Relaxed structures from a DFT study of Sn at the coincidence interface of Ir(111) with Si-terminated 3C-SiC(111)

They can include metastable forms and reference structures, such as a clean host or a free molecule. Learned potentials proposed many of the starting structures, and made any amorphous part.

A slab (C36Ir71Si36Sn, net moment 8.7 μB), relaxed in r2SCAN with the first 30 atoms held:
144
Lattice="8.1561 4.7089 0 -8.1561 4.7089 0 0 0 34.1" pbc="T T F"
Si -2.704 1.57 14.015
Si -0.006 3.127 14.015
Si -2.704 4.686 14.015
Si 2.734 4.686 14.015
Si -5.423 6.279 14.015
Si 0.014 6.279 14.015
Si -2.725 7.836 14.015
Si 2.713 7.836 14.015
Si 0.015 9.395 14.015
C -1.805 3.128 14.529
C 3.633 3.128 14.529
C 0.914 7.837 14.529
C 0.914 1.558 14.646
C -4.523 4.697 14.616
C 0.914 4.697 14.616
C 6.351 4.697 14.616
C -1.805 6.267 14.646
C 3.633 6.267 14.646
Ir -0.451 0.755 16.574
Ir -4.536 3.142 16.574
Ir -1.805 3.128 16.617
Ir 0.901 3.142 16.574
Ir 3.633 3.128 16.617
Ir -5.864 5.487 16.574
Ir -3.17 5.464 16.574
Ir -0.426 5.486 16.574
Ir 2.267 5.464 16.574
Ir 5.011 5.486 16.574
Ir 0.914 7.837 16.617
Ir -1.818 7.851 16.574
Si 0.008 3.128 6.496
Si -2.711 4.698 6.496
Si 2.726 4.698 6.496
Si -5.43 6.267 6.496
Si 0.007 6.267 6.496
Si 5.444 6.267 6.496
Si -2.711 7.837 6.496
Si 2.727 7.837 6.496
Si 0.007 9.407 6.496
C 0.914 1.558 7.087
C -1.805 3.128 7.083
C 3.632 3.128 7.083
C -4.524 4.698 7.087
C 0.914 4.698 7.087
C 6.351 4.698 7.087
C -1.805 6.267 7.087
C 3.632 6.267 7.087
C 0.914 7.837 7.083
Si 0.914 1.558 8.994
Si -1.805 3.128 8.99
Si 3.632 3.128 8.99
Si -4.524 4.698 8.994
Si 0.914 4.698 8.994
Si 6.351 4.698 8.994
Si -1.805 6.267 8.994
Si 3.632 6.267 8.994
Si 0.914 7.837 8.99
C -0.9 1.561 9.598
C -3.615 3.128 9.598
C 1.823 3.128 9.598
C -6.337 4.695 9.598
C -0.9 4.695 9.598
C 4.538 4.695 9.598
C -3.619 6.269 9.598
C 1.818 6.269 9.598
C -0.896 7.837 9.598
Si -0.9 1.56 11.5
Si -3.615 3.128 11.5
Si 1.822 3.128 11.5
Si -6.337 4.696 11.5
Si -0.899 4.696 11.5
Si 4.538 4.696 11.5
Si -3.619 6.269 11.5
Si 1.819 6.269 11.5
Si -0.897 7.837 11.5
C 0.018 3.127 12.104
C -8.153 4.707 12.104
C -2.715 4.707 12.104
C 2.722 4.707 12.104
C -5.436 6.259 12.104
C 0.001 6.259 12.104
C 5.439 6.259 12.104
C -2.701 7.836 12.104
C 2.737 7.836 12.104
Ir -4.523 4.694 18.729
Ir 0.911 4.699 18.729
Ir 6.346 4.694 18.729
Ir -3.173 2.333 18.79
Ir -0.432 2.337 18.791
Ir 2.262 2.332 18.789
Ir -7.248 4.711 18.79
Ir -1.81 4.709 18.791
Ir 3.627 4.709 18.79
Ir -3.152 7.047 18.791
Ir -0.455 7.042 18.79
Ir 2.284 7.047 18.791
Ir -1.804 1.554 20.982
Ir 0.914 1.556 21.023
Ir -5.88 3.914 20.981
Ir -3.16 3.909 20.993
Ir -0.441 3.912 20.981
Ir 2.27 3.911 20.982
Ir 4.989 3.909 20.992
Ir -4.526 6.263 20.982
Ir -1.805 6.265 21.014
Ir 0.913 6.27 20.993
Ir 3.632 6.265 21.014
Ir -0.448 8.623 20.982
Ir -0.446 0.773 23.226
Ir -4.528 3.126 23.222
Ir -1.81 3.13 23.212
Ir 0.918 3.127 23.227
Ir 3.64 3.129 23.211
Ir -5.882 5.479 23.227
Ir -3.167 5.489 23.222
Ir -0.449 5.473 23.222
Ir 2.277 5.476 23.222
Ir 4.997 5.486 23.222
Ir -1.794 7.835 23.222
Ir 0.914 7.828 23.212
Ir -3.159 2.348 25.422
Ir -0.432 2.334 25.44
Ir 2.264 2.335 25.439
Ir -7.241 4.709 25.44
Ir -4.534 4.702 25.436
Ir -1.808 4.687 25.421
Ir 0.915 4.682 25.436
Ir 3.637 4.688 25.421
Ir 6.364 4.702 25.436
Ir -0.435 7.049 25.422
Ir 2.266 7.05 25.421
Ir -3.168 7.057 25.421
Ir -1.853 1.543 27.604
Ir -5.844 3.873 27.605
Ir -3.152 3.906 27.6
Ir 4.985 3.904 27.598
Ir -0.456 3.96 27.605
Ir 2.289 3.961 27.605
Ir -4.474 6.252 27.605
Ir -1.802 6.266 27.602
Ir 0.914 6.276 27.6
Ir 3.635 6.266 27.602
Ir -0.479 8.585 27.605
Sn 0.917 1.557 28.099
